PBEsol+D3(BJ) predicts that ordered In0.5Ga0.5S0.5Se0.5 [P3m1, trigonal] has an electron band mass of 0.15 m_0.

DFT-r2SCAN gives CdSn4Te5(100) surface [I4, tetragonal] (slab thickness = 9.8 Å) (remark: doubtful: it includes the strain energy of another functional's geometry) an E_surf of 0.2 J/m².

r2SCAN+SOC predicts that a neutral Pt-on-Bi antisite defect (Pt_Bi) (site 2 of 2) in PtPd12Bi3 [P4/mmm, tetragonal] (32-atom supercell, elemental reference states) (remark: doubtful: it includes the strain energy of another functional's geometry) has a defect formation enthalpy ΔH_f of 0.7 eV.

DFT-r2SCAN predicts that Ga6PAs5 [Cm, monoclinic] has a cell volume per atom of 22 Å3/atom.

r2SCAN+rVV10 gives a sheet of RhPoBr [C2/m] (3 layers) an electron affinity (EA) of 4.1 eV.

SevenNet-0 (machine-learned potential) gives Sr2ScBiO6 [P21/c] a lowest zone-centre optic mode frequency (negative when imaginary) of 76.27 cm-1.

DFT-r2SCAN predicts that a neutral W vacancy (V_W) in WPd2 [Immm, orthorhombic] (Pd-rich limit, 27-atom supercell) has a defect formation enthalpy ΔH_f of 1.5 eV.

OFR2 gives a neutral Se vacancy (V_Se) in Sb2SeTe2 [P21/m, monoclinic] (40-atom supercell, elemental reference states) (remark: doubtful: it includes the strain energy of another functional's geometry) a defect formation enthalpy ΔH_f of 1.5 eV.

r2SCAN+D3(BJ) predicts that a two-dimensional (2D) nanosheet of Nb2Te [P4/nmm, tetragonal] (1 layer thick) has a cleavage energy E_cl of 0.7 J/m².

DFT-HSE06 gives Au5SiSb [P4/mmm] a DOS within ~0.4 eV of E_F of 0.238 states/eV per atom.

DFT-PBEsol gives ordered Y2NiSi1.5Ge0.5 [Cm, monoclinic] (remark: doubtful: the run may have ended in a false, metastable or unconverged electronic or spin state) a net magnetization of 0.0 μB/atom.

optB86b-vdW predicts that MgCu2O3 [Pmmn, orthorhombic] has a DOS within ~0.4 eV of E_F of 0.360 states/eV per atom.

DFT-HSE06 predicts that Cl replacing F (Cl_F) (site 1 of 3) in CaTiF5 [C2/c, monoclinic] (1-in-20 replacement) (remark: doubtful) has a calculated widest band gap in the vicinity of the Fermi level of 3.217 eV.

DFT-r2SCAN gives a neutral Pt-on-Pd antisite defect (Pt_Pd) (site 3 of 4) in Nb2PtPd9 [P4/mmm, tetragonal] (supercell size: 24 atoms) a DOS within ~0.4 eV of E_F of 0.469 states/eV per atom.

DFT-PBEsol gives TaW2Mo(110) surface [F-43m, cubic] (slab thickness = 4.5 Å) (remark: doubtful) a DOS within ~0.2 eV of E_F of 0.867 states/eV per atom.

r2SCAN-L predicts that VCrRu2 [P4/mmm, tetragonal] has a net magnetization of 0.7 μB/atom.